Computed values

When the (110) surface of Sc3Pd2 [P4/mmm] (4.6 Å film) is calculated with DFT (PBEsol), the work function is 3.31 eV.
We ran r2SCAN+D3(BJ)-ATM on a Ta$_4$Ru$_3$Al(110) slab [#123] (4.2 Å film) and found that its work function is 4.33 eV.
We ran EV93 on a (0001) film of calcium (about 13 Å thick, with La for the outermost Ca) and found that its work function is 2.61 eV.
We ran HSE06 hybrid DFT on an YPt$_2$Ga(11-20) slab [#194] (10.8 Å film) and found that its work function is 3.93 eV.
When a TiTa$_2$Ge$_6$(001) slab [#21] (20.2 Å film) is calculated with HSE06 hybrid DFT, the work function is 4.34 eV.
We ran rev-vdW-DF2 on a sheet of Hf$_3$S$_4$Te$_2$ [#12] (2 layers) and found that its work function is 5.09 eV.
We ran DFT-LDA on an IrCu$_3$(11-20) slab [#166] (7.8 Å film) and found that its work function is 4.68 eV.
When a HfTi$_3$Cu$_2$(110) slab [#99] (8.4 Å film) is calculated with HSE06 hybrid DFT, the work function is 4.09 eV.
We ran HSE12s on an IrNi$_5$Zn$_6$(010) slab [#65] (6.1 Å film) and found that its work function is 4.48 eV.
We ran r2SCAN+rVV10+SOC on a Pd$_6$Al$_5$(001) slab [#71] (12.9 Å film) and found that its work function is 4.89 eV.
We ran DFT (PBEsol) on a La$_4$Ir$_2$Rh(001) slab [#12] (12.6 Å film) and found that its work function is 2.83 eV.
We ran r2SCAN meta-GGA on a Hf$_3$IrAl$_3$Si$_2$(10-10) slab [#189] (11.3 Å film) and found that its work function is 3.65 eV.
We ran r2SCAN meta-GGA on a BaAg$_2$BSe$_4$(100) slab [#121] (10.2 Å film) and found that its work function is 5.25 eV.
When a Ta$_2$NbGa$_2$(100) slab [#127] (3.4 Å film) is calculated with WC, the work function is 4.24 eV.
We ran DFT (PBEsol) on the (100) surface of La3Ni2N3P2 [I4/mmm] (3.8 Å film) and found that its work function is 2.41 eV.
We ran r2SCAN meta-GGA on the (10-10) surface of BaY2S3 [P-3m1] (6.9 Å film) and found that its work function is 3.65 eV.